Crystal & Space group & System & Method & Remark & Result \\
\hline
Ag6Au8Pt & #148 & - & DFT (r2SCAN) & - & lattice constant a 7.238 Å; c 17.52 Å; ρ_calc 15.15 g/cm³; mean NN distance 2.776 Å; smallest interatomic separation 2.769 Å \\
ZrGeO4 & I41/a & Bi substituting for Zr, 1 in 8 & DFT (r2SCAN) & - & lattice constant a 4.888 Å; c 10.69 Å; average bond length at the dopant site (8 nearest neighbors) 2.314 Å; volume change per atom 1.537 % \\
C5Si4Ta & #156 & Ga_Ta, substituted fraction x = 1/4 & DFT (r2SCAN) & - & lattice constant a 3.119 Å; c 13.07 Å; average bond length at the dopant site (4 nearest neighbors) 2.029 Å; volume change per atom -0.921 % \\
Cl6LiPbRb & #149 & - & hybrid DFT (HSE06) & - & lattice constant a 6.671 Å; c 7.369 Å; ρ_calc 2.995 g/cm³; mean NN distance 2.629 Å; smallest interatomic separation 2.535 Å \\
AlSc3Zn8 & #160 & Si_Al, substituted fraction x = 1/4 & DFT (r2SCAN) & - & lattice constant a 5.198 Å; c 25.16 Å; average bond length at the dopant site (16 nearest neighbors) 3.112 Å; volume change per atom 1.125 % \\
Zr5CoPb3 & P63/mcm & Pt substituting for Co, 1 in 4 & DFT-PBEsol & - & lattice constant a 8.716 Å; c 5.826 Å; average bond length at the dopant site (6 nearest neighbors) 2.701 Å; volume change per atom 0.744 % \\
LuTaO4 & C2/m & N substituting for O (next to 1 Lu and 2 Ta), 1 in 24 & hybrid DFT (HSE06) & - & lattice constant a 13.42 Å; lattice parameter b 3.945 Å; c 7.036 Å; average bond length at the dopant site (3 nearest neighbors) 2.163 Å; volume change per atom 0.668 % \\
MgS3Te3Zn5 & #156 & - & DFT (r2SCAN) & - & lattice constant a 4.093 Å; c 20.34 Å \\
Au12Ag3Cu & P4/mmm & - & DFT (r2SCAN) & - & lattice constant a 4.117 Å; c 16.15 Å \\
Au4In3Sb & I4/mmm & Ag substituting for In (site 1 of 2), 1 in 12 & DFT (r2SCAN) & - & lattice constant a 5.650 Å; c 11.40 Å; average bond length at the dopant site (6 nearest neighbors) 2.800 Å; volume change per atom -0.884 % \\
Pb5STe4 & C2/m & Bi substituting for Pb (next to 6 Te), 1 in 15 & DFT (r2SCAN) & doubtful: the k-mesh, or the interpolation on it, may be too coarse & lattice constant a 14.86 Å; lattice parameter b 4.558 Å; c 11.18 Å \\
Ti4Ni2P3 & Amm2 & - & DFT (r2SCAN) & - & lattice constant a 3.460 Å; lattice parameter b 10.77 Å; c 6.314 Å \\
rocksalt InTe & - & Si_In, substituted fraction x = 1/16 & DFT (r2SCAN) & - & lattice constant a 6.209 Å; average bond length at the dopant site (6 nearest neighbors) 3.003 Å; volume change per atom -1.043 % \\
NiRh7 & #225 & Zn_Ni, substituted fraction x = 1/4 & DFT-PBEsol & - & lattice constant a 7.519 Å; average bond length at the dopant site (12 nearest neighbors) 2.683 Å; volume change per atom 0.530 % \\
Cu2MgS3SeSi & #8 & Cl_S (site 1 of 2), substituted fraction x = 1/15 & hybrid DFT (HSE06) & - & lattice constant a 5.478 Å; lattice parameter b 5.476 Å; c 6.648 Å; average bond length at the dopant site (4 nearest neighbors) 2.561 Å; volume change per atom 1.574 % \\
HfSe8Sn3 & #2 & Sb_Se (site 1 of 4), substituted fraction x = 1/16 & rVV10 & - & lattice constant a 4.036 Å; lattice parameter b 6.839 Å; c 12.74 Å; average bond length at the dopant site (3 nearest neighbors) 2.731 Å; volume change per atom 4.337 % \\